Simulation summary

AlNZr$_{2}$(11$\bar{2}$0) in R$\bar{3}$m, rhombohedral, 9.6 Å slab / DFT (LDA) / density of states within about 0.2 eV of the Fermi level 0.483 states/eV per atom
SrPdAuSn2 in P4/nmm, (100) surface, 7.0 Å film / DFT-PBEsol / surface energy 0.8 J/m²
V15Pt in Pm-3m, neutral H interstitial, 32-atom cell / DFT-r2SCAN / density of states within about 0.4 eV of the Fermi level 1.226 states/eV per atom
Cd7S3SeTe3 in Cm, Bi substituting for Te (site 1 of 3), 1 in 9 / DFT-r2SCAN (remark: doubtful: the moment doesn't fit the electron count, so bands are partly filled on this k-mesh) / net spin moment of the cell 0.750 μB / largest spin moment on one atom 0.204 μB
BiHf$_{2}$Pd$_{9}$ in P4/mmm, tetragonal, neutral antisite Bi on the Pd sublattice (BiPd) (site 1 of 4), 24-atom cell, μ$_{i}$ = μ$_{i}$(pure element) / r2SCAN+SOC (remark: doubtful: it includes the strain energy of another functional's geometry) / formation energy 2.6 eV
Ta$_{6}$TiW in Pm$\bar{3}$, cubic, Hf dopant on a Ti site (HfTi), 1 out of 4 / rMS-RPBEl (remark: doubtful: it includes the strain energy of another functional's geometry) / substitution energy 0.4 eV
MgPb2SSe2 in P3m1, (11-20) surface, 8.2 Å film / DFT-r2SCAN / ionization energy 5.1 eV
SSc$_{2}$ in P6$_{3}$mc, hexagonal / rev-vdW-DF2 / density of states within about 0.4 eV of the Fermi level 0.993 states/eV per atom
SrY2Al9 in R-3m, neutral Sr vacancy, 48-atom cell, from the pure elements / DFT (LDA) (remark: doubtful: it includes the strain energy of another functional's geometry) / formation energy 2.3 eV
Se$_{6}$SnTaTi in P3m1, trigonal, Al dopant on a Sn site (AlSn), 1 out of 4 / DFT-r2SCAN (remark: doubtful: it includes the strain energy of another functional's geometry) / substitution energy -1.2 eV
TiSn3S5Se3 in P1 / DFT-r2SCAN (remark: doubtful: the average over energy may be far from the value at the Fermi level itself, and can even change the other way) / density of states within about 0.4 eV of the Fermi level 0.213 states/eV per atom
BiNO$_{4}$ in Aem2, orthorhombic, neutral O vacancy (VO) (site 1 of 3), 48-atom host supercell / HSE06+D3(BJ) / theoretical widest gap near the Fermi level 2.341 eV / theoretical gap between filled and empty levels 2.341 eV
AuPt$_{3}$Zn$_{2}$(110) in P4/mmm, tetragonal, 6.0 Å slab / DFT-r2SCAN / surface energy 1.6 J/m²
IrSrZn$_{2}$(11$\bar{2}$0) in R$\bar{3}$m, rhombohedral, 10.7 Å slab / DFT-PBEsol / theoretical band gap 0.0 eV
In$_{6}$Ti$_{5}$(001) in Immm, orthorhombic, 13.2 Å slab / r2SCAN+D3(BJ) / work function 4.0 eV
HfP$_{2}$Sr in R3m, rhombohedral, neutral Li interstitial (Li$_\text{i}$), 28-atom cell, μ$_{i}$ = μ$_{i}$(pure element) / MACE-MPA-0 (machine-learned potential) / formation energy -0.5 eV
HgYb(110) in Pm$\bar{3}$m, cubic, 7.8 Å slab / DFT-PBEsol / theoretical band gap 0.0 eV
CdNaO$_{2}$Rb(001) in C2/c, monoclinic, 4.8 Å slab / BEEF-vdW / theoretical band gap 0.9 eV
Ag$_{5}$Pd$_{7}$ in Pmm2, orthorhombic, neutral Ag vacancy (VAg) (next to 6 Ag and 6 Pd), 36-atom host supercell / DFT-r2SCAN / mean outward shift of the defect site's first shell of neighbours -0.044 Å / largest shift of a host atom 0.055 Å
Al$_{3}$Mo$_{2}$V$_{2}$ in R$\bar{3}$m, rhombohedral, W dopant on a Mo site (W$_\text{Mo}$), 1 out of 8 / optB88-vdW (remark: doubtful: it includes the strain energy of another functional's geometry) / substitution energy 0.3 eV
GeIrMgRu(110) in F$\bar{4}$3m, cubic, 6.4 Å slab / DFT-PBEsol / surface energy 1.8 J/m²
LaNi2In in R-3m, (10-10) surface, 7.7 Å film / BLYP / density of states within about 0.2 eV of the Fermi level 0.686 states/eV per atom
OPb$_{2}$Ti$_{6}$ in P$\bar{3}$m1, trigonal, In dopant on a Pb site (InPb), 1 out of 6 / DFT-PBEsol / lattice constant a 5.926 Å / lattice constant c 4.755 Å / mean distance from the doped site to its 12 nearest neighbours 2.943 Å / change in volume per atom -0.408 %
AgSnBi in I4mm / DFT-HSE06 / density of states within about 0.2 eV of the Fermi level 0.331 states/eV per atom / mean Fermi velocity 11.20 10⁵ m/s
HfNbSn(100) in I4/mmm, tetragonal, 8.0 Å slab / PET-OMat-S (machine-learned potential) / surface energy 1.7 J/m²
HfPt$_{2}$Se$_{8}$Sn in C2/m, monoclinic, neutral antisite Hf on the Pt sublattice (HfPt), 24-atom host supercell / optB88-vdW / density of states within about 0.4 eV of the Fermi level 0.255 states/eV per atom
HfNbMo2N4 in P3m1, neutral Nb-on-Hf antisite, 32-atom cell / HSE03 / density of states within about 0.4 eV of the Fermi level 0.407 states/eV per atom
Cs2CaI4 in I4/mmm / DFT-HSE06 / formation energy -1.8 eV per atom
CoRh$_{3}$ in P6$_{3}$/mmc, hexagonal, neutral Rh vacancy (VRh), Co-rich limit, 24-atom supercell / PET-OMat-S (machine-learned potential) / formation energy 1.8 eV
Au$_{3}$CuIr$_{2}$Ni$_{10}$ in Pmmm, orthorhombic / DFT-r2SCAN / density of states within about 0.4 eV of the Fermi level 1.062 states/eV per atom
As$_{2}$BaNbNi in I$\bar{4}$m2, tetragonal, neutral Ba vacancy (VBa), 25-atom host supercell / PBEsol+DMFT / largest lasting moment of a d shell in the paramagnet 0.213 μB / largest instantaneous moment of a d shell 1.749 μB
AuMgNNi$_{2}$ in P4/mmm, tetragonal, As dopant on a N site (AsN), 25% As-doped / r2SCAN+rVV10 / density of states within about 0.4 eV of the Fermi level 0.497 states/eV per atom